Calculated properties

[r²SCAN with a full core hole] amorphous mixed oxide of indium, gallium and zinc in the atomic proportions 10:1:1, O atom (neighbours Ga at 1.91 Å (which has 4 O), In at 2.11 Å (5 O), In at 2.26 Å (6 O), In at 2.30 Å (6 O)), quenched structure 6, no defects, broadening of 1 eV, energy axis shifted so the ZnO peak matches experiment (remark: such values missed their lab check; a learned potential made the glass): oxygen K-edge photoabsorption onset (defined by σ reaching 0.25 Mb) = 532.05 eV, center of gravity of the O K-edge absorption from 528 to 548 eV = 538.41 eV, location of the 1st of 2 maxima in the O K-edge absorption cross-section = 533.8 eV, O K-edge absorption peak energy (2nd of 2 peaks) = 537.8 eV
[LAK with a full core hole on r²SCAN geometries] amorphous mixed oxide of indium, gallium and zinc in the atomic proportions 1:4:1, O atom (neighbours Ga at 1.97 Å (which has 6 O), In at 2.12 Å (6 O), Ga at 2.16 Å (5 O), In at 2.16 Å (6 O)), quenched structure 3, no defects, broadening of 1 eV, energy axis shifted so the ZnO peak matches experiment (remark: such values missed their lab check; a learned potential made the glass): oxygen K-edge photoabsorption onset (defined by σ reaching 0.25 Mb) = 532.12 eV, center of gravity of the O K-edge absorption from 528 to 548 eV = 538.65 eV, location of the 1st of 3 maxima in the O K-edge absorption cross-section = 534.7 eV, O K-edge absorption peak energy (2nd of 3 peaks) = 539.7 eV, O K-edge absorption peak energy (3rd of 3 peaks) = 541.8 eV